Calculated properties

PBEsol+DMFT at 1200 K with a fixed double counting, paramagnetic gives CoRh₂Zn in Fm3̄m, No. 225 (double counting: fixed, kelvin: 1200) a PM-state E_gap (DMFT) of 0.0 eV, a largest long-time local moment (z component, paramagnetic DMFT) of 1.9 μB and a maximum DMFT instantaneous local moment √⟨m_z²⟩ of 2.12 μB.
PBEsol+DMFT at 600 K with a fixed double counting, paramagnetic predicts that LiMnPdGe in F4̄3m, No. 216 (double counting: fixed, kelvin: 600) has a PM-state E_gap (DMFT) of 0.0 eV, a largest long-time local moment (z component, paramagnetic DMFT) of 3.8 μB and a maximum DMFT instantaneous local moment √⟨m_z²⟩ of 3.90 μB.
PBEsol+DMFT at 600 K with a fixed double counting, paramagnetic gives Fe2MnSi in Fm-3m (double counting: fixed, kelvin: 600) a PM-state E_gap (DMFT) of 0.0 eV, a long-time local moment from DMFT of 2.7 μB and a DMFT local moment μ_loc (instantaneous) of 3.06 μB.
PBEsol+DMFT at 600 K, paramagnetic gives BaLa₂Ti₂O₇ in I4/mmm, No. 139 (double counting: following, kelvin: 600) a PM-state E_gap (DMFT) of 0.0 eV, a DMFT mass enhancement of 1.8, a linear specific-heat coefficient γ (DMFT, per f.u.) of 24.3 mJ/(mol K²), a largest long-time local moment (z component, paramagnetic DMFT) of 0.4 μB and a maximum DMFT instantaneous local moment √⟨m_z²⟩ of 1.32 μB.
PBEsol+DMFT at 600 K, paramagnetic gives Li₃Mn₂In₃O₈ in R3m, No. 160 (double counting: following, kelvin: 600) a PM-state E_gap (DMFT) of 2.1 eV, a largest long-time local moment (z component, paramagnetic DMFT) of 4.8 μB and a maximum DMFT instantaneous local moment √⟨m_z²⟩ of 4.82 μB.
PBEsol+DMFT at 600 K, paramagnetic gives Sr₃MnN₃ in P6₃/m, No. 176 (double counting: following, kelvin: 600) a PM-state E_gap (DMFT) of 0.0 eV, a DMFT mass enhancement of 3.2, a linear specific-heat coefficient γ (DMFT, per f.u.) of 47.4 mJ/(mol K²), a largest long-time local moment (z component, paramagnetic DMFT) of 1.8 μB and a maximum DMFT instantaneous local moment √⟨m_z²⟩ of 2.32 μB.
PBEsol+DMFT at 600 K with a fixed double counting, paramagnetic predicts that KNaMn₄P₄ in P4/mmm, No. 123 (double counting: fixed, kelvin: 600) has a PM-state E_gap (DMFT) of 0.0 eV, a largest long-time local moment (z component, paramagnetic DMFT) of 3.0 μB and a maximum DMFT instantaneous local moment √⟨m_z²⟩ of 3.28 μB.
PBEsol+DMFT at 600 K, paramagnetic predicts that RbRu₂O₅(OH) in Cm, No. 8 (double counting: following, kelvin: 600) has a PM-state E_gap (DMFT) of 0.0 eV, a largest long-time local moment (z component, paramagnetic DMFT) of 0.8 μB and a maximum DMFT instantaneous local moment √⟨m_z²⟩ of 1.84 μB.
PBEsol+DMFT at 600 K, paramagnetic gives Ba₃Rh₂O₇ in I4/mmm, No. 139 (double counting: following, kelvin: 600) a PM-state E_gap (DMFT) of 0.0 eV, a DMFT mass enhancement of 1.5, a linear specific-heat coefficient γ (DMFT, per f.u.) of 37.3 mJ/(mol K²), a largest long-time local moment (z component, paramagnetic DMFT) of 0.4 μB and a maximum DMFT instantaneous local moment √⟨m_z²⟩ of 1.37 μB.
PBEsol+DMFT at 600 K with a fixed double counting, paramagnetic predicts that Ni₂FeGe in Fm3̄m, No. 225 (double counting: fixed, kelvin: 600) has a PM-state E_gap (DMFT) of 0.0 eV, a largest long-time local moment (z component, paramagnetic DMFT) of 2.5 μB and a maximum DMFT instantaneous local moment √⟨m_z²⟩ of 2.68 μB.
PBEsol+DMFT at 600 K, paramagnetic gives LiTiO2 in Fd-3m (double counting: following, kelvin: 600) a PM-state E_gap (DMFT) of 0.0 eV, a DMFT mass enhancement of 1.6, a linear specific-heat coefficient γ (DMFT, per f.u.) of 8.3 mJ/(mol K²), a largest long-time local moment (z component, paramagnetic DMFT) of 0.3 μB and a maximum DMFT instantaneous local moment √⟨m_z²⟩ of 1.36 μB.
PBEsol+DMFT at 600 K with a fixed double counting, paramagnetic gives W₂FeB₂ in Immm, No. 71 (double counting: fixed, kelvin: 600) a PM-state E_gap (DMFT) of 0.0 eV, a DMFT mass enhancement of 1.4, a linear specific-heat coefficient γ (DMFT, per f.u.) of 9.1 mJ/(mol K²), a largest long-time local moment (z component, paramagnetic DMFT) of 0.5 μB and a maximum DMFT instantaneous local moment √⟨m_z²⟩ of 1.79 μB.
PBEsol+DMFT at 600 K with a fixed double counting, paramagnetic predicts that CoPtBe₂ in Fm3̄m, No. 225 (double counting: fixed, kelvin: 600) has a PM-state E_gap (DMFT) of 0.0 eV, a DMFT mass enhancement of 1.4, a linear specific-heat coefficient γ (DMFT, per f.u.) of 3.7 mJ/(mol K²), a largest long-time local moment (z component, paramagnetic DMFT) of 0.2 μB and a maximum DMFT instantaneous local moment √⟨m_z²⟩ of 1.31 μB.
PBEsol+DMFT at 600 K with a fixed double counting, paramagnetic gives Mn₃Co₃B₂ in Amm2, No. 38 (double counting: fixed, kelvin: 600) a PM-state E_gap (DMFT) of 0.0 eV, a largest long-time local moment (z component, paramagnetic DMFT) of 3.4 μB and a maximum DMFT instantaneous local moment √⟨m_z²⟩ of 3.61 μB.
PBEsol+DMFT at 600 K with U = 7.4 eV and a fixed double counting, paramagnetic gives LaNi₈ in R3̄m, No. 166 (u: 7.4, double counting: fixed, kelvin: 600) a PM-state E_gap (DMFT) of 0.0 eV, a DMFT mass enhancement of 1.9, a linear specific-heat coefficient γ (DMFT, per f.u.) of 66.7 mJ/(mol K²), a largest long-time local moment (z component, paramagnetic DMFT) of 0.5 μB and a maximum DMFT instantaneous local moment √⟨m_z²⟩ of 1.06 μB.
PBEsol+DMFT at 600 K with a fixed double counting, paramagnetic predicts that La₅Co₁₉ in R3̄m, No. 166 (double counting: fixed, kelvin: 600) has a PM-state E_gap (DMFT) of 0.0 eV, a DMFT mass enhancement of 2.2, a linear specific-heat coefficient γ (DMFT, per f.u.) of 317.0 mJ/(mol K²), a largest long-time local moment (z component, paramagnetic DMFT) of 0.9 μB and a maximum DMFT instantaneous local moment √⟨m_z²⟩ of 1.62 μB.